First-principles data

K₂SnSe₃ (space group P2₁/c) | r2SCAN | total magnetic moment per atom: 0.00 μB per atom
Nb₅S₈ (space group P312), (0001) facet | r2SCAN+rVV10 | work function Φ: 6.18 eV
ErTa₃O₉ (space group P2₁/m) | r2SCAN (remark: 4f levels left out) | theoretical band-gap energy: 3.09 eV
C15 CaNi2 (space group Fd-3m) | OFR2 | theoretical density: 5.89 g/cm^3 | Fermi-level density of states: 1.02 per eV per atom
leiteite zinc metaarsenite, scheme: MBD-FI, parts: layers | HSE06+MBD-FI (on r2SCAN+rVV10's structures) | exfoliation energy at the HSE06+MBD-FI level: 14.5 meV/Å^2
Ag₂AuBr₆ (space group P1̄) | r2SCAN | theoretical density: 5.17 g/cm^3 | energy above the convex hull of competing phases: 37 meV/atom | E_coh: 2.19 eV per atom
Li₂Ho₂Zn₁₅ (space group R3̄m) | r2SCAN+rVV10 | volume per atom: 15.2 Å³/atom
MgAl(HPO₄)(PO₄)·2H₂O (space group P2₁) | a learned potential, harmonic, on a structure that the potential relaxed and DFT didn't | frequency of the softest zone-centre optic mode with a machine-learning interatomic potential (negative when imaginary): 87 cm-1 | MLIP highest zone-center phonon frequency without the non-analytical correction: 3796 cm-1 | minimum phonon frequency over cell-doubling q-points with a machine-learned interatomic potential (negative values denote imaginary frequencies): 50 cm-1 | wavenumber of the largest imaginary mode from a machine-learned force field (written as negative, 0 if absent): 0 cm-1 | highest phonon wavenumber calculated with a machine-learning force field: 3802 cm-1 | MLIP-predicted mean phonon wavenumber: 830 cm-1